Computed values

| Crystal | Symmetry | System | Method | Remark | Result |
|---|---|---|---|---|---|
| gas-phase protolysis CoCp2 + CH3OH → Co(CH3O)Cp + CpH | - | - | ωB97M-V//ωB97X-D3(BJ) | this method missed its lab check on activation energies; the saddle lies below the separated products | H(TS) − H(separated reactants) at 298 K on the quartet path 68.8 kJ/mol |
| gaseous RhH | - | name: rhodium monohydride | ωB97M-V//ωB97X-D3(BJ) | - | GS spin multiplicity 3 |
| bare Mo(110) | - | bis(tert-butylimido)bis(dimethylamido)molybdenum adsorbed on a full inhibitor layer of acetic acid (bound by AcOH → C2H3O* + O* + ½ H2; 3.9 per nm²), less one molecule per cell,, 1.54 nm² cell | transition-state theory on r2SCAN+rVV10 | not checked against measurements; with estimated vibrations | E_a(molecular desorption, 250 °C) in the Arrhenius rate law 1.18 eV; log₁₀ of the Arrhenius prefactor for desorption of the intact molecule, in s⁻¹, at 250 °C 19.7; common logarithm of k_des in s⁻¹ for the molecularly adsorbed species leaving intact at 150 °C 5.7; common logarithm of k_des in s⁻¹ for the molecularly adsorbed species leaving intact at 250 °C 8.4; common logarithm of k_des in s⁻¹ for the molecularly adsorbed species leaving intact at 350 °C 10.2 |
| gas-phase reaction WF6 + Si(NH2)4 → W(NH2)F5 + SiF(NH2)3 | - | second reactant: a molecular model of an amino group; surface modeled: silicon nitride | PW6B95-D3(BJ)//ωB97X-D3(BJ) | not checked against measurements | molar reaction enthalpy Δ_rH at T = 298 K -52.9 kJ/mol |
| reaction TiI4* + Si* → TiI3* + SiI* on Si-terminated TiSi(210) (axes b < c < a) | - | - | rev-vdW-DF2 | - | length of the breaking Ti-I bond in the transition state 3.24 Å; forming I-Si bond distance at the TS 3.19 Å; transition-state imaginary-mode wavenumber with immobile slab atoms, sign dropped 49 cm-1; Bader charge on the adsorbate in the transition state (net) -0.96 e; ZPE difference between transition state and initial state 0.00 eV |
| N on O's site in amorphous Ga-Zn oxide (Ga:Zn = 1:5) | - | - | DD-PBE0 | a learned potential made the glass; not checked against measurements, and a related check on crystals missed; a single hole may be bound too weakly | σ[ε(+1/0)], site-to-site 0.54 eV; σ[ε(0/-1)], site-to-site 0.33 eV; SD over sites of the (+1/0) CTL above the VBM 0.56 eV; SD over sites of the (0/-1) CTL above the VBM 0.34 eV |
| product complex of the gas-phase protolysis Rh(Me-amd)(CO)2 + CH3OH → Rh(CH3O)(CO)2 + HMe-amd | - | singlet; HMe-amd: N,N'-dimethylacetamidine, Me-amd: N,N'-dimethylacetamidinate | r2SCAN-D4//ωB97X-D3(BJ) | not checked against measurements | ΔH(298 K) relative to separated reactants -52.2 kJ/mol |
| an isolated pair of neutral Nb and Cs atoms | - | lowest electronic state found, spin-unrestricted | scalar-relativistic r2SCAN | - | number of spin-up minus spin-down electrons with the atoms 1.4 Å apart 4; number of spin-up minus spin-down electrons with the atoms 1.5 Å apart 4; number of spin-up minus spin-down electrons with the atoms 1.6 Å apart 4; number of spin-up minus spin-down electrons with the atoms 1.8 Å apart 4; number of spin-up minus spin-down electrons with the atoms 2 Å apart 4; number of spin-up minus spin-down electrons with the atoms 2.2 Å apart 6 |
| Ru_W point defect in suspended monolayer 2H-WS₂ | - | - | HSE06 | such sites, shapes and spins missed their lab check | total spin magnetization for charge state 0 0.0 Bohr magnetons; d(Ru–S) to the nearest neighbour at q = 0 2.31 Å; Bader charge on Ru (q = 0) 0.54 e; total spin magnetization for charge state -1 1 Bohr magnetons; d(Ru–S) to the nearest neighbour at q = -1 2.33 Å; Bader charge on Ru (q = -1) 0.59 e |
| regular Hf atom (as a self-trapping site) near the interface of amorphous HfO2 on amorphous SiO2 | - | at a depth of 1.7 Å in amorphous HfO₂ from interface 1, 6-fold coordinated by O | HSE06 | one site in one model | M_tot (spin) for charge state 0 0.00 Bohr magnetons |
| 4H-SiC | P63mc | O on C's site next to P on Si's site, 4H polytype, charge +2, spin 1/2, on the hexagonal site of C and the quasi-cubic site of Si, about Cs symmetry, nucleus: C with 4 Si at 1.87 to 1.90 Å, 4.57 Å from the atom with the most spin, mean of 2 alike | r2SCAN on HSE06 geometries | in a test radical the isotropic part was over 25% off the all-electron value | ¹³C Fermi contact term a 14.1 MHz; b(¹³C) (where A∥ = a + 2b) 1.79 MHz |
| fluorinated α-Al2O3(0001), with 10.2 F per nm² | - | top Al atom (originally bonded to 3 F and 3 O) carrying 2 Cl (the surface has 2 F fewer), in a rebuilt form of the surface, 1.37 nm² cell | r2SCAN+rVV10 | a state may be metastable; the starting site has a lower form; the surface has many rebuilt forms, and lower ones may exist | Bader charge on Al 2.58 e; sum of the Bader charges of the ligands -1.62 e; outward shift of the Al atom -0.09 Å; shortest aluminum–surface bond length 1.74 Å; remaining surface coordination of the Al atom, ligands excluded 4 |